[r2SCAN+rVV10] InAl2AsP2 (Cmc2_1, No. 36): shear modulus = 41 GPa, Young's modulus = 106 GPa
[DFT-r2SCAN] TbPdTl (P-62m, No. 189): shear modulus = 30 GPa, Young's modulus = 82 GPa
[r2SCAN+rVV10] SrMgCl4 (I4_1/a, No. 88): shear modulus = 12 GPa, Young's modulus = 33 GPa
[r2SCAN+rVV10] LaBr2 (P-3m1, No. 164): shear modulus = 11 GPa, Young's modulus = 27 GPa
[r2SCAN+rVV10] PbCd2S3 (Pmn2_1, No. 31): shear modulus = 17 GPa, Young's modulus = 46 GPa
[DFT-r2SCAN] Hf8O15F2 (P-1, No. 2): shear modulus = 85 GPa, Young's modulus = 213 GPa
[DFT-r2SCAN] VW3Hg (P4/nmm, No. 129): shear modulus = 83 GPa, Young's modulus = 214 GPa
[DFT-r2SCAN] Ti3O4 (Cmmm, No. 65): shear modulus = 98 GPa, Young's modulus = 251 GPa
[DFT-r2SCAN] Zr27O11 (P321, No. 150): shear modulus = 67 GPa, Young's modulus = 176 GPa
[DFT-r2SCAN] Li7Ba6Cu3MgGe4Si2S24 (P1, No. 1): shear modulus = 25 GPa, Young's modulus = 64 GPa
[DFT-r2SCAN] FePt2Cd (P4/mmm, No. 123): shear modulus = 68 GPa, Young's modulus = 182 GPa
[DFT-r2SCAN] Sc3AlN2 (P6_3/mmc, No. 194): shear modulus = 100 GPa, Young's modulus = 241 GPa